crystal & case & method & remark & result \\
\hline
Cl interstitial in low-density amorphous InGaZnO₄ (4.75 g/cm³) & at a site where it rests at charge -1 as a chloride ion, with Cl bonded to Zn at 2.31 Å, Zn at 2.41 Å, Fermi level at the conduction band minimum, against ½Cl2 & DFT-HSE06 & a learned potential made the glass; not checked against measurements; one site in one model & defect formation energy, q = -1 -2.12 eV \\
amorphous In-Ga-Zn oxide (In:Ga:Zn = 3:1:2) & O atom (bonded to 2 In and 2 Zn; 3.06 Å from the defect) at an O vacancy (charge +2; the missing O was bonded to 2 In and 1 Zn; nearest metals Zn at 2.2 Å, In at 2.6 Å, In at 2.6 Å, Zn at 2.9 Å and In at 3.1 Å) & DFT-r2SCAN & such values missed their lab check; a learned potential made the glass & ¹⁷O quadrupolar coupling constant C_Q -2.05 MHz; η (EFG) 0.74 \\
InP & C_P–P_In, charge 0, spin 1/2, about Cs symmetry, nucleus: P with 3 In at 2.56 to 2.58 Å and 1 P at 2.60 Å, with the most spin & PBEsol on HSE06 geometries & the isotropic part lacks core polarization; in a test radical the isotropic part was over 25% off the all-electron value & isotropic component of the phosphorus-31 hyperfine tensor 594 MHz; dipolar ³¹P hyperfine coupling T (A∥ = A_iso + 2T) 49.4 MHz \\
GaN & Sn_Ga–Va_Ga, charge +1, spin 3/2, about Cs symmetry, nucleus: Ga with 4 N at 1.93 to 1.94 Å, 1.94 Å from the atom with the most spin, mean of 2 alike & PBEsol on HSE06 geometries & the ground state is unsure; the isotropic part lacks core polarization & A_iso(⁶⁹Ga) -29.4 MHz; b(⁶⁹Ga) (axial hf term, A∥ = a + 2b) 1.29 MHz \\
rutile (O₂Ti) & Al_Ti–F_O, charge -1, spin 1/2, about C1 symmetry, nucleus: Al with 5 O at 1.87 to 1.95 Å and 1 F at 1.91 Å, part of the defect, 3.48 Å from the atom with the most spin & DD-PBE0 on HSE06 geometries & the isotropic part lacks core polarization & a_iso(²⁷Al) 0.07 MHz; ²⁷Al anisotropic hyperfine constant b (A∥ = a + 2b) 0.31 MHz \\
A-La₂O₃ & Al_La–Zr_La, charge -1, C1 symmetry, further mode above the host's phonon bands: the only one, largest on an O with 1 Zr, 3 La and 2 O as neighbours & DFT-r2SCAN & - & harmonic wavenumber ν̃ 594 1/cm \\
(CH₃)₂NNH₂(ads) on Cl-precovered Ru(0001) with an Cl areal density of 5.9 × 10^14 cm⁻² & 1.02 nm² cell & RPBE//rev-vdW-DF2 & the same calculation in rev-vdW-DF2 missed its lab check on clean surfaces & adsorption energy E_ads (negative = bound) -0.25 eV; ΔE_ads relative to the clean surface (positive = weaker adsorption) 0.24 eV \\
α-cristobalite SiO₂(101) slab with 4.9 single Si–OH groups per square nanometer of surface & reaction O-H* + TiCp(OMe)3 → O-Ti(C5H5)(OMe)2* + MeOH (first ligand exchange), 1.63 nm² cell & transition-state theory on HSE06-D3(BJ)//r²SCAN+rVV10 with a ωB97M-V cluster correction & r2SCAN+rVV10 missed its lab check on barriers & log_10 k(100 °C) for barrier crossing by the adsorbed reactant (k in s⁻¹) 4.5; log_10 k(200 °C) for barrier crossing by the adsorbed reactant (k in s⁻¹) 6.0; log_10 k(300 °C) for barrier crossing by the adsorbed reactant (k in s⁻¹) 6.9; log_10 k(400 °C) for barrier crossing by the adsorbed reactant (k in s⁻¹) 7.6 \\